crystal; symmetry; functional; magnetic moment [μB per atom]
Sc3Ni2Zn3; Cmcm; r2SCAN meta-GGA; 0.00